First-principles data

crystal  space group  case  theory  remark  calculated band gap [eV]
Ga2In2Se3Te  No. 8  ε_biax = +3% in the (100) plane, all other strains zero  HSE06@PBE  doubtful: the step to a band edge, which was taken from another method's bands, may not hold here  0.00
ordered ZrSe1.5Te0.5  No. 8  -  r2SCAN+D3(BJ)  doubtful: the gap is so narrow that the bands may be crossed or inverted  0.08